Within r2SCAN+rVV10, one H2 molecule in densified vitreous SiO2 (most stable site in a single supercell, center 2.76 Å from the nearest unperturbed host atom, shortest guest–host distance d(H–O) = 2.47 Å, static) (remark: the glass is a bond-switching model) is found to have a Bader charge of the molecule of 0.01 e, a bond length in the molecule of 0.746 Å, a largest displacement of an atom of the glass of 0.05 Å and a strain energy of the glass of 0.00 eV.
One HCl molecule in organosilicate glass (SiCOH) in porous form (methyl:Si = 2:3, cell formula Si27C18O45H54) (at the transition state in the bottleneck of one simulation cell, centered 2.63 Å from the nearest atom of the unperturbed glass, shortest contact H···O 2.56 Å) was studied in r2SCAN+rVV10 (remark: the glass is a bond-switching model; a lower path may be missing), where its Bader charge of the molecule equals 0.00 e, its bond length in the molecule equals 1.283 Å, its largest displacement of an atom of the glass equals 0.33 Å and its strain energy of the glass equals 0.05 eV.
Within r2SCAN+rVV10, one CO2 molecule in amorphous Si36N22C28H54 (SiCN:H, [H] = 39 at.%) (most stable site in a single supercell, center 1.87 Å from the nearest unperturbed host atom, shortest guest–host distance d(O–H) = 2.57 Å, static) (remark: the glass is a bond-switching model; for the intact gas, which may also react with the glass) is found to have a Bader charge of the molecule of -0.03 e, a longest bond length in the molecule of 1.171 Å, a largest displacement of an atom of the glass of 0.95 Å and a strain energy of the glass of 0.09 eV.
Within r2SCAN+rVV10, one H2 molecule in hydrogenated amorphous silicon carbide (a-SiC:H, 42 at.% H, Si40C44H60 cell) (static geometry at the minimum-energy site of one simulation cell, centre 2.74 Å from the closest atom of the guest-free glass, closest contact H···H = 2.60 Å) (remark: the glass is a bond-switching model) is found to have a Bader charge of the molecule of 0.00 e, a bond length in the molecule of 0.747 Å, a largest displacement of an atom of the glass of 0.05 Å and a strain energy of the glass of 0.00 eV.
One CO molecule in amorphous silicon oxycarbide with 9% C and no H (modelled as Si42C10O64) (at one cell's bottleneck, in a ring of 6 Si, 1 C and 5 O atoms, centred 1.78 Å from the nearest atom of the undisturbed glass, closest contact C to O 2.30 Å, at the transition state) was studied in r2SCAN+rVV10 (remark: the glass is a bond-switching model; for the intact gas, which may also react with the glass), where its Bader charge of the molecule equals -0.08 e, its bond length in the molecule equals 1.148 Å, its largest displacement of an atom of the glass equals 0.64 Å and its strain energy of the glass equals 0.96 eV.
One N2 molecule in amorphous Si36O75H6 cell representing SiO2 with one OH per six silicon atoms (at the transition state in the bottleneck of one simulation cell, centered 2.33 Å from the nearest atom of the unperturbed glass, shortest contact N···O 2.66 Å) was studied in r2SCAN+rVV10 (remark: the glass is a bond-switching model), where its Bader charge of the molecule equals -0.02 e, its bond length in the molecule equals 1.113 Å, its largest displacement of an atom of the glass equals 0.31 Å and its strain energy of the glass equals 0.16 eV.
Within r2SCAN+rVV10, one NH3 molecule in B/P co-doped amorphous silica (3 B and 2 P per 14 Si, Si28B6P4O75 supercell) (migration saddle point at a single cell's bottleneck, within a ring of 5 Si, 1 B, 1 P and 7 O, nearest atom of the unperturbed glass 2.14 Å from the center, H–O the shortest contact at 2.12 Å) (remark: the glass is a bond-switching model; a lower path may be missing) is found to have a Bader charge of the molecule of 0.05 e, a longest bond length in the molecule of 1.021 Å, a largest displacement of an atom of the glass of 0.63 Å and a strain energy of the glass of 0.74 eV.
Within r2SCAN+rVV10, one CO2 molecule in Si4O5N2 (amorphous) (saddle point at the diffusion bottleneck in one simulation cell, ring of 8 Si + 4 N + 4 O, center 1.93 Å from the nearest unperturbed host atom, closest contact d(C–O) = 2.29 Å) (remark: a learned potential made the glass; for the intact gas, which may also react with the glass) is found to have a Bader charge of the molecule of -0.05 e, a longest bond length in the molecule of 1.168 Å, a largest displacement of an atom of the glass of 0.57 Å and a strain energy of the glass of 1.19 eV.
Within r2SCAN+rVV10, one triplet O2 molecule in fluorosilicate glass (SiOF) with 7% F (modelled as Si36F8O68) (at one cell's bottleneck, centred 2.51 Å from the nearest atom of the undisturbed glass, closest contact O to F 2.64 Å, at the transition state) (remark: the glass is a bond-switching model; the search can miss sites where the gas takes an electron or reacts) is found to have a Bader charge of the molecule of -0.02 e, a share of the free molecule's spin that stays on it of 0.99, a bond length in the molecule of 1.224 Å, a largest displacement of an atom of the glass of 0.52 Å and a strain energy of the glass of 0.08 eV.
One H2 molecule in phosphosilicate glass (PSG) with P:Si = 1:8 (Si32P4O74 model) (most stable site in a single supercell, center 2.94 Å from the nearest unperturbed host atom, shortest guest–host distance d(H–O) = 2.75 Å, static) was studied in r2SCAN+rVV10 (remark: the glass is a bond-switching model), where its Bader charge of the molecule equals 0.01 e, its bond length in the molecule equals 0.747 Å, its largest displacement of an atom of the glass equals 0.03 Å and its strain energy of the glass equals 0.00 eV.
One HF molecule in H12Si108 model of a-Si:H with 10% H (static geometry at the minimum-energy site of one simulation cell, centre 2.43 Å from the closest atom of the guest-free glass, closest contact H···H = 1.60 Å) was studied in r2SCAN+rVV10 (remark: a learned potential made the glass; for the intact gas, which may also react with the glass), where its Bader charge of the molecule equals -0.06 e, its bond length in the molecule equals 0.944 Å, its largest displacement of an atom of the glass equals 0.07 Å and its strain energy of the glass equals 0.01 eV.
Within r2SCAN+rVV10, one H2O molecule in a-C:H with a hydrogen content of 36 at.% (simulation cell C96H54) (static geometry at the minimum-energy site of one simulation cell, centre 2.35 Å from the closest atom of the guest-free glass, closest contact H···H = 1.95 Å) (remark: the glass is a bond-switching model; for the intact gas, which may also react with the glass) is found to have a Bader charge of the molecule of -0.02 e, a longest bond length in the molecule of 0.971 Å, a largest displacement of an atom of the glass of 0.05 Å and a strain energy of the glass of 0.01 eV.